HSE06 (relaxed in HSE06) run on O₂_i molecule in a-In-Ga-Zn-O at an In:Ga:Zn atomic ratio of 2:1:1, void-adjacent sites (mean), Fermi energy at the CB minimum, w.r.t. O₂ gas (remark: a learned potential made the glass; not checked against measurements, and a related check on crystals missed; without dispersion) finished: formation energy of the defect in the 0 charge state = 1.11 eV, formation energy of the defect in the -1 charge state = 0.49 eV, formation energy of the defect in the -2 charge state = 0.01 eV
ωB97M(2)//PBE0-D3(BJ) run on gas-phase reaction SiMe2(NH2)2 → SiMe(NH2)2 + Me finished: DH_298 (bond dissociation enthalpy) = 395.3 kJ/mol
optB88-vdW//rev-vdW-DF2 run on PF2 adsorbed on Si-terminated NiSi2(111) (remark: the same calculation in rev-vdW-DF2 missed its lab check) finished: formation energy referenced to gas-phase HF, PH₃ and H₂ = -1.27 eV
GGA-PBEsol run on orthorhombic platinum silicide in Pnma, orthorhombic (remark: not checked against measurements; the lattice has imaginary phonons at 295 K in one or more functionals) finished: spin-summed Fermi surface area = 17.8 Å⁻², ⟨v_F⟩ = 7.72 ×10⁵ m/s, Fermi-level DOS per atom = 0.228 states/(eV atom)
HSE06 on r²SCAN+rVV10 geometries run on anatase TiO2, (001) film strained 50% of the way to the lattice of SrRuO3, space group I41/amd (remark: not checked against measurements) finished: computed band-gap energy = 3.52 eV
ωB97M-V/C-PCM//B3LYP-D4 run on Si nitride Si-N bond cleavage by OH⁻ (SiH(OH)₂-NHSiH₃ cluster, aqueous phase), extra explicit waters: 3, etchant: 1 M, mechanism: associative (remark: this method missed its lab check) finished: Gibbs free energy of association of the separated reactants into the reactant complex at 25 °C = -7.7 kJ/mol, Gibbs activation energy ΔG‡ of TS1 measured from the separate reactants (2 H transfers with formation of the Si-O bond, 25 °C) = 34.9 kJ/mol, ΔG of the first intermediate (adduct) vs. separated reactants at 25 °C = 9.0 kJ/mol, Gibbs energy ΔG of transition state 2 (transfer of hydrogen) relative to the infinitely separated reactants at 25 °C = 39.8 kJ/mol, ΔG(IM2) relative to isolated reactants (adduct, T = 25 °C) = 35.1 kJ/mol, Gibbs free energy of the product complex relative to the separated reactants at 25 °C = -38.7 kJ/mol
r²SCAN ΔSCF run on amorphous InGaZnO4 of low density (5.53 g/cm³), metal with a share of the trapped electrons at interstitial H (charge -1; with two electrons trapped on metals) (remark: not checked against measurements; a learned potential made the glass; without the cell's charged background, about 0.2 eV higher per unit of positive charge; most sites may ionize in a larger cell; some sites include a lasting rearrangement of the glass; most sites are probably less stable than at charge +1) finished: mean shift in Zn 2p core-electron binding energy (ΔCEBE) across 8 sites where the atom is zinc, measured from that element's average in the defect-free film = -0.23 eV, minimum Zn 2p core-level binding-energy shift over 8 Zn sites (relative to the Zn mean in the defect-free film) = -0.59 eV, Zn 2p core-level shift (CLS) from the mean Zn 2p BE of the defect-free film, maximum across the 8 sites that are Zn = 0.01 eV
r²SCAN+rVV10 run on Y–Ga co-doped polar o-phase Hf₀.₅Zr₀.₅O₂ (Pca2_1) with Y on 3.12% and Ga on 3.12% of cation sites, compensated by vacancies on 1.56% of O sites, zero stress, single Hf₁₅Zr₁₅YGaO₆₃ SQS, homogeneous polarization switching via the tetragonal phase (remark: this method missed its lab check; real films switch at far lower fields) finished: intrinsic coercive field from max. dE/dP along the path, forward switching = 9.2 MV/cm, intrinsic coercive field for backward switching, from the steepest slope of the energy path = 5.9 MV/cm
scalar-relativistic r²SCAN run on an isolated pair of neutral Os and Pt atoms, lowest electronic state found finished: HOMO eigenvalue at an interatomic distance of 1.6 Å = -4.57 eV, HOMO eigenvalue at an interatomic distance of 1.8 Å = -4.56 eV, HOMO eigenvalue at an interatomic distance of 2 Å = -4.47 eV, HOMO eigenvalue at an interatomic distance of 2.2 Å = -4.48 eV
optB88-vdW//r²SCAN+rVV10 run on Cu₂O(100) with a bridging OH density of 5.6 nm⁻², as a model of the native oxide on Cu, reaction O-[C4H12NSi]* + Ru(EtCp)2 → O-Ru(EtCp)* + [C4H12NSi]EtCp (Ru(EtCp)2 = bis(ethylcyclopentadienyl)ruthenium) at a full inhibitor layer of bis(dimethylamino)dimethylsilane (bound by SiMe2(NMe2)2 + H* → SiC4H12N* + C2H7N; 1.4 per nm²), less one molecule per cell,, slab cell with a surface area of 1.43 nm² (remark: not checked against measurements; from a constrained structure, not a true saddle) finished: transition-state energy referenced to the reactants at infinite separation = 3.35 eV, barrier height measured from the adsorbed state = 4.79 eV
HSE run on Si vacancy close to the interface of a Si₀.₇₅Ge₀.₂₅ epilayer pseudomorphically strained to Si(001), depth 7.5 Å in Si (interface 1), site coordinated by 4 Si (remark: one site in one model) finished: net spin polarization N↑ − N↓ in charge state +1 = 1 μ_B, closest Si–Si distance across the vacancy at charge +1 = 3.16 Å, largest Hirshfeld-projected spin on any one atom, an Si atom, charge state +1 = 0.44 μ_B
r²SCAN ΔSCF on r²SCAN+rVV10 geometries run on bare, unpassivated (110) RuAl, Cl atom (bonded to Si, and to Ru of the surface; one of 2 alike) of intact adsorbed SiMe2Cl2, surface coverage 1.00 nm⁻² (remark: its lab check passed, but had no case like this; at best metastable, as a reacted form is lower) finished: Fermi-referenced Cl 2p3/2 XPS binding energy calibrated to a single measured peak = 200.45 eV